First-principles data

tetragonal Mg2HgCdS4 (I-42m, no. 121) was studied in r2SCAN, where its electron effective mass for density of states calculations equals 0.22 m_0, its N_c at 300 K equals 2.6e+18 cm^-3, its ΔE to next CB equals 2.11 eV, its m_h* equals 1.1 m_0, its m_h* (DOS) equals 2.0 m_0 and its effective density of states at the valence band edge at 300 K equals 7.3e+19 cm^-3. tetragonal Ba2HoUO6 (I4/m, no. 87) was studied in r²SCAN+U, where its electron effective mass for density of states calculations equals 6.7 m_0, its N_c at 300 K equals 4.4e+20 cm^-3, its energy offset of the next same-spin conduction band equals 0.03 eV, its m_h* (DOS) equals 35 m_0, its effective density of states at the valence band edge at 300 K equals 5.3e+21 cm^-3 and its spacing between the uppermost valence band and the next one of like spin equals 1.33 eV. Li3Ni2F7 (Cmc21) was studied in r²SCAN+U, where its electron effective mass for density of states calculations equals 17 m_0, its N_c at 300 K equals 1.8e+21 cm^-3, its energy offset of the next same-spin conduction band equals 0.00 eV, its m_h* equals 5.2 m_0, its m_h* (DOS) equals 8.2 m_0 and its effective density of states at the valence band edge at 300 K equals 5.9e+20 cm^-3. Within r²SCAN+rVV10, orthorhombic FrLa2CuS4 (Cmcm, no. 63) is found to have an electron effective mass for density of states calculations of 0.88 m_0, a N_c at 300 K of 2.1e+19 cm^-3, a ΔE to next CB of 0.00 eV, a m_h* of 2.9 m_0, a m_h* (DOS) of 4.4 m_0 and an effective density of states at the valence band edge at 300 K of 2.3e+20 cm^-3. monoclinic K3Nd3P4S16 (C2/c, no. 15) was studied in r²SCAN+rVV10, where its electron effective mass for density of states calculations equals 4.5 m_0, its N_c at 300 K equals 2.4e+20 cm^-3, its ΔE to next CB equals 0.00 eV, its m_h* equals 8.7 m_0, its m_h* (DOS) equals 8.1 m_0 and its effective density of states at the valence band edge at 300 K equals 5.8e+20 cm^-3. C14H12CdN8S2 (C2/c) was studied in r²SCAN+rVV10, where its electron effective mass for density of states calculations equals 7.8 m_0, its N_c at 300 K equals 5.4e+20 cm^-3, its ΔE to next CB equals 0.04 eV, its m_h* equals 12 m_0, its m_h* (DOS) equals 11 m_0 and its effective density of states at the valence band edge at 300 K equals 8.8e+20 cm^-3. rhombohedral CaV(CO3)2 (R-3, no. 148) was studied in r²SCAN+U, where its electron effective mass for density of states calculations equals 5.4 m_0, its N_c at 300 K equals 3.2e+20 cm^-3, its energy offset of the next same-spin conduction band equals 0.70 eV, its energy of the opposite-spin conduction band minimum above the CBM equals 0.20 eV, its m_h* equals 18 m_0 and its m_h* (DOS) equals 15 m_0. cubic Fr2YCuBr6 (Fm-3m, no. 225) was studied in r²SCAN+rVV10, where its electron effective mass for density of states calculations equals 0.96 m_0, its N_c at 300 K equals 2.4e+19 cm^-3, its ΔE to next CB equals 0.06 eV, its m_h* equals 2.0 m_0, its m_h* (DOS) equals 12 m_0 and its effective density of states at the valence band edge at 300 K equals 9.8e+20 cm^-3. orthorhombic Al2VO5 (Cmcm, no. 63) was studied in r²SCAN+U, where its electron effective mass for density of states calculations equals 1.6 m_0, its N_c at 300 K equals 5.3e+19 cm^-3, its energy offset of the next same-spin conduction band equals 0.05 eV, its energy of the opposite-spin conduction band minimum above the CBM equals 0.86 eV, its m_h* equals 3.7 m_0 and its m_h* (DOS) equals 3.1 m_0. monoclinic C6H14N4O8S2 (Cc, no. 9) was studied in r²SCAN+rVV10, where its electron effective mass for density of states calculations equals 9.8 m_0, its N_c at 300 K equals 7.7e+20 cm^-3, its ΔE to next CB equals 0.00 eV, its m_h* equals 19 m_0, its m_h* (DOS) equals 14 m_0 and its effective density of states at the valence band edge at 300 K equals 1.3e+21 cm^-3. trigonal KP3O8 (P-3, no. 147) was studied in r2SCAN, where its electron effective mass for density of states calculations equals 0.63 m_0, its N_c at 300 K equals 1.2e+19 cm^-3, its ΔE to next CB equals 1.99 eV, its m_h* equals 3.3 m_0, its m_h* (DOS) equals 5.0 m_0 and its effective density of states at the valence band edge at 300 K equals 2.8e+20 cm^-3. monoclinic Ca3PbBr6Cl2 (C2/m, no. 12) was studied in r²SCAN+rVV10, where its electron effective mass for density of states calculations equals 1.4 m_0, its N_c at 300 K equals 4.1e+19 cm^-3, its ΔE to next CB equals 0.35 eV, its m_h* equals 1.7 m_0, its m_h* (DOS) equals 2.5 m_0 and its effective density of states at the valence band edge at 300 K equals 1e+20 cm^-3. orthorhombic BaVS3 (Pnma, no. 62) was studied in r2SCAN, where its electron effective mass for density of states calculations equals 2.5 m_0, its N_c at 300 K equals 9.7e+19 cm^-3, its energy offset of the next same-spin conduction band equals 0.00 eV, its energy of the opposite-spin conduction band minimum above the CBM equals 0.34 eV, its m_h* equals 4.4 m_0 and its m_h* (DOS) equals 7.5 m_0. Within r2SCAN, Y2GeO4(CO3) (P-1) is found to have an electron effective mass for density of states calculations of 0.66 m_0, a N_c at 300 K of 1.3e+19 cm^-3, a ΔE to next CB of 0.47 eV, a m_h* of 9.0 m_0, a m_h* (DOS) of 11 m_0 and an effective density of states at the valence band edge at 300 K of 9.6e+20 cm^-3. Within r²SCAN+rVV10, monoclinic Rb2CaSn2Se4 (C2/m, no. 12) is found to have an electron effective mass for density of states calculations of 0.70 m_0, a N_c at 300 K of 1.5e+19 cm^-3, a ΔE to next CB of 0.63 eV, a m_h* of 0.62 m_0, a m_h* (DOS) of 2.3 m_0 and an effective density of states at the valence band edge at 300 K of 8.5e+19 cm^-3. Cs4Ca3H10 (I4/mmm) was studied in r2SCAN, where its electron effective mass for density of states calculations equals 1.8 m_0, its N_c at 300 K equals 6.1e+19 cm^-3, its ΔE to next CB equals 0.31 eV, its m_h* equals 1.8 m_0, its m_h* (DOS) equals 3.7 m_0 and its effective density of states at the valence band edge at 300 K equals 1.8e+20 cm^-3. Within r2SCAN, orthorhombic AgAsS (Pnma, no. 62) is found to have an electron effective mass for density of states calculations of 0.68 m_0, a N_c at 300 K of 1.4e+19 cm^-3, a ΔE to next CB of 0.09 eV, a m_h* of 0.27 m_0, a m_h* (DOS) of 0.41 m_0 and an effective density of states at the valence band edge at 300 K of 6.6e+18 cm^-3. orthorhombic SrY2Te4 (Pnma, no. 62) was studied in r²SCAN+rVV10, where its electron effective mass for density of states calculations equals 0.58 m_0, its N_c at 300 K equals 1.1e+19 cm^-3, its ΔE to next CB equals 0.15 eV, its m_h* equals 0.55 m_0, its m_h* (DOS) equals 0.88 m_0 and its effective density of states at the valence band edge at 300 K equals 2.1e+19 cm^-3. Within r²SCAN+rVV10, alumohydrocalcite (CaAl2(CO3)2(OH)4·4H2O) is found to have an electron effective mass for density of states calculations of 0.66 m_0, a N_c at 300 K of 1.3e+19 cm^-3, a ΔE to next CB of 0.24 eV, a m_h* of 9.3 m_0, a m_h* (DOS) of 8.4 m_0 and an effective density of states at the valence band edge at 300 K of 6.1e+20 cm^-3. triclinic C9H12N4O3 (P-1, no. 2) was studied in r²SCAN+rVV10, where its electron effective mass for density of states calculations equals 11 m_0, its N_c at 300 K equals 9.5e+20 cm^-3, its ΔE to next CB equals 0.01 eV, its m_h* equals 23 m_0, its m_h* (DOS) equals 13 m_0 and its effective density of states at the valence band edge at 300 K equals 1.2e+21 cm^-3. Within r²SCAN+rVV10, tetragonal Eu2HI2F (P-4m2, no. 115) is found to have an electron effective mass for density of states calculations of 0.67 m_0, a N_c at 300 K of 1.4e+19 cm^-3, an energy offset of the next same-spin conduction band of 0.63 eV, an energy of the opposite-spin conduction band minimum above the CBM of 0.52 eV, a spacing between the uppermost valence band and the next one of like spin of 0.00 eV and an absolute VBM↑–VBM↓ separation of 2.78 eV. orthorhombic CaHoCuSe2S (Cmcm, no. 63) was studied in r2SCAN, where its electron effective mass for density of states calculations equals 0.70 m_0, its N_c at 300 K equals 1.5e+19 cm^-3, its ΔE to next CB equals 0.40 eV, its m_h* equals 0.98 m_0, its m_h* (DOS) equals 1.1 m_0 and its effective density of states at the valence band edge at 300 K equals 2.9e+19 cm^-3. Within r2SCAN, rhombohedral ZrNb3O6 (R-3, no. 148) is found to have an electron effective mass for density of states calculations of 9.1 m_0, a N_c at 300 K of 6.9e+20 cm^-3, a ΔE to next CB of 0.72 eV, a m_h* of 2.6 m_0, a m_h* (DOS) of 2.9 m_0 and an effective density of states at the valence band edge at 300 K of 1.2e+20 cm^-3. cubic AuSbF6 (Fm-3m, no. 225) was studied in r2SCAN, where its electron effective mass for density of states calculations equals 0.51 m_0, its N_c at 300 K equals 9.1e+18 cm^-3, its ΔE to next CB equals 4.69 eV, its m_h* equals 3.0 m_0, its m_h* (DOS) equals 13 m_0 and its effective density of states at the valence band edge at 300 K equals 1.2e+21 cm^-3.